Within DFT-HSE06, Sn$_{4}$ZnTe$_{5}$ (#79) is found to have a heat of formation of -0.26 eV/atom.